DFT results

## Si: the Si(001) surface with 1 B, 1 Ge and 1 Si added, structure 1535f4
PBEsol results
energy change from the start: 0.23 eV